DFT results

ScVSn2 (Pmn21), (100) surface, 6.4 Å film | LDA (remark: doubtful: it includes the strain energy of another functional's geometry) | surface energy γ: 0.98 J/m2
lithium calcium phosphide LiCaP (P-62m), (10-10)-oriented surface, t_film = 18.0 Å | r2SCAN (remark: doubtful: it includes the strain energy of another functional's geometry) | surface energy γ: 1.11 J/m2
AlGaNP(11-20) surface (P3m1), t_film = 5.3 Å | SevenNet-0 (machine-learned potential) | surface energy γ: 0.52 J/m2
Ta-Nb compound Ta3Nb2 (C2/m), (0 0 1)-oriented surface, t_film = 15.4 Å | PBEsol (remark: doubtful: it includes the strain energy of another functional's geometry) | surface energy γ: 2.74 J/m2
InBP2 (P3m1), (11-20) surface, 7.2 Å film | PET-OMat-S (machine-learned potential) | surface energy γ: 0.08 J/m2
C54 titanium disilicide(0 0 1) surface (Fddd), t_film = 4.3 Å | SevenNet-l3i5 (machine-learned potential) | surface energy γ: 1.66 J/m2
chromium iron telluride CrFeTe2 (P-3m1), (10-10)-oriented surface, t_film = 6.9 Å | SevenNet-l3i5 (machine-learned potential) | surface energy γ: 0.43 J/m2
iron gallium nitride Fe2GaN (P2_1), (1 0 0)-oriented surface, t_film = 8.1 Å | PBEsol | surface energy γ: 1.15 J/m2
karrooite (MgTi2O5) (Cmcm), (010) surface, 9.8 Å film | TPSS (remark: doubtful: it includes the strain energy of another functional's geometry) | surface energy γ: 1.22 J/m2
ferroelectric sodium nitrite(1 0 0) surface, t_film = 3.5 Å | SevenNet-0 (machine-learned potential) | surface energy γ: 0.21 J/m2
RuPt4 (Immm), (001) surface, 13.8 Å film | PBE (remark: doubtful: it includes the strain energy of another functional's geometry) | surface energy γ: 1.77 J/m2
AlGa2AsSb2(0 1 0) surface (Imm2), t_film = 6.4 Å | PBE+D3(BJ) (remark: doubtful: it includes the strain energy of another functional's geometry) | surface energy γ: 0.74 J/m2
Pb-Sn compound PbSn4 (I-4m2), (1 0 0)-oriented surface, t_film = 4.7 Å | r2SCAN+SOC (remark: doubtful: it includes the strain energy of another functional's geometry) | surface energy γ: 0.48 J/m2
CdSnO3 (Pnma), (001) surface, 5.5 Å film | MACE-MPA-0 (machine-learned potential) | surface energy γ: 1.02 J/m2
WP2 (Cmc21), (010) surface, 16.7 Å film | PET-OMAD-S (machine-learned potential) | surface energy γ: 1.45 J/m2
auricupride (Cu3Au), (1 1 1)-oriented surface, t_film = 10.9 Å | PBE | surface energy γ: 1.14 J/m2
manganese monoarsenide(1 0 0) surface (Pnma), t_film = 10.8 Å | PET-OMat-S (machine-learned potential) | surface energy γ: 1.60 J/m2
TeSe (C2), (100) surface, 5.6 Å film | MS2 (remark: doubtful: it includes the strain energy of another functional's geometry) | surface energy γ: 0.35 J/m2
2H-aluminium nitride(10-10) surface, t_film = 16.2 Å | PBE (remark: doubtful: it includes the strain energy of another functional's geometry) | surface energy γ: 2.21 J/m2
FeB-type YPt (Pnma), (010) surface, 9.0 Å film | r2SCAN+rVV10 (remark: doubtful: it includes the strain energy of another functional's geometry) | surface energy γ: 1.68 J/m2
GaPb2Sn2 (P2/c), (100) surface, 18.3 Å film | LDA (remark: doubtful: it includes the strain energy of another functional's geometry) | surface energy γ: 0.54 J/m2
Ti-Nb-Ru-Al compound TiNbRu4Al2 (R-3m), (11-20)-oriented surface, t_film = 6.4 Å | SevenNet-l3i5 (machine-learned potential) | surface energy γ: 2.20 J/m2
O3-lithium cobalt dioxide(11-20) surface, t_film = 4.2 Å | MACE-MPA-0 (machine-learned potential) | surface energy γ: 1.29 J/m2
Cu2CeSiGe(1 0 0) surface (I4mm), t_film = 4.1 Å | r2SCAN (remark: doubtful: the cell isn't fully relaxed) | surface energy γ: 1.49 J/m2